In the lab, TiN (Fm-3m) shows a formation enthalpy of -338 kJ/mol (fcc). At the r²SCAN level, osbornite (titanium(III) nitride) shows a ΔE_f of -1.9 eV atom⁻¹. At the r²SCAN level, Rb2KMoF6 (space group Fm-3m) shows a ΔE_f of -2.9 eV atom⁻¹. At the GGA-PBE level, NaLi2AgS2 (space group Ibam, no. 72) shows a ΔE_f of -1.0 eV atom⁻¹. Measurements on InF3 (R-3c) find a formation enthalpy of -1189.9 kJ/mol (298 K). At the GGA-PBE level, InF3 (indium trifluoride) (space group Fd-3m, no. 227) shows a ΔE_f of -2.5 eV atom⁻¹. At the r²SCAN level, Ti2ReTc (space group Fm-3m, no. 225) shows a ΔE_f of -0.5 eV atom⁻¹. At the GGA-PBE level, h-ZrRuP (space group P-62m) shows a ΔE_f of -1.1 eV atom⁻¹. According to GGA-PBE, SrSn2As2 (space group R-3m, no. 166) has a ΔE_f of -0.6 eV atom⁻¹. According to r²SCAN, PbCuBS3 (space group C2/m, no. 12) has a ΔE_f of -0.5 eV atom⁻¹. According to r²SCAN, CaLa2MgAl2 (space group Cmmm, no. 65) has a ΔE_f of -0.3 eV atom⁻¹. According to GGA-PBEsol, tavorite-type Fe(SO4)(OH) (space group C2/c) has a ΔE_f of -1.3 eV atom⁻¹. According to r²SCAN, LaPt2Al2 (space group I4/mmm) has a ΔE_f of -1.2 eV atom⁻¹. As measured, SbSI (phase not stated) has a formation enthalpy of -25.4 kcal/mol (vapour pressure measurement). According to HSE06+D3, SbSI (antimony sulphoiodide) (space group Pnma, no. 62) has a ΔE_f of -0.4 eV atom⁻¹. According to GGA-PBEsol, YFeCo (space group Imma, no. 74) has a ΔE_f of -0.1 eV atom⁻¹. At the r2SCAN+rVV10 level, Ba2Ge5S12 (space group P1, no. 1) shows a ΔE_f of -0.9 eV atom⁻¹. At the r2SCAN+rVV10 level, Cs2GaSbBr6 (space group Fm-3m, no. 225) shows a ΔE_f of -1.3 eV atom⁻¹. At the r²SCAN level, PbAuF8 (space group C2/m) shows a ΔE_f of -1.5 eV atom⁻¹.